Simulation summary

Crystal & Space group & Functional & E_f [eV per atom] \\
\hline
AsCs4PZn & R3m & r2SCAN meta-GGA & -0.6 \\